Computed values

Within HSE06+D3(BJ), monoclinic AlGa₂InSe₃Te (No. 8) (+1.6% biaxial strain in the (100) plane, other dimensions held) is found to have a calculated smallest valence-to-conduction band gap at the same k-point of 1.193 eV, an energy relative to the unstrained structure of 4.561 meV atom⁻¹ and an avg. in-plane stress (+ = tension) of 1.686 GPa.
KMgBiBr6 (P312) was studied in r2SCAN0, where its calculated smallest valence-to-conduction band gap at the same k-point equals 5.370 eV.
Within CAM-B3LYP, Ga3PAsSb (Cm) (on the lattice of Al3PAsSb) is found to have a calculated smallest valence-to-conduction band gap at the same k-point of 3.459 eV.
solid hydrogen peroxide (HO) (at 6 GPa) was studied in DD-RSH-CAM, where its calculated smallest valence-to-conduction band gap at the same k-point equals 10.95 eV.
orthorhombic MoO₈V₂ (No. 35) (+1% uniaxial strain along [100]) was studied in HSE06, where its calculated smallest valence-to-conduction band gap at the same k-point equals 2.637 eV.
Pb5ZnS5Te (Cm) was studied in r2SCAN0, where its calculated smallest valence-to-conduction band gap at the same k-point equals 2.409 eV.
MnSiO3 (R-3) was studied in PBEsol, where its calculated smallest valence-to-conduction band gap at the same k-point equals 2.193 eV.
monoclinic Ag₂BaS₂SiTe₂ (No. 5) was studied in MS2, where its calculated smallest valence-to-conduction band gap at the same k-point equals 1.063 eV.